Simulation summary

HfTaNbZrO8 [Cmm2], +2% uniaxial strain along [100] by r²SCAN -> first-shell Ta bond distance (max.) 2.022 Å, mean strain normal to the load axis -0.305 %
orthorhombic tantalum oxide (Ta2O5) [Pmmn], uniaxial [001] strain of +1.5% by GGA-PBEsol -> first-shell Ta bond distance (max.) 2.187 Å, mean strain normal to the load axis -0.284 %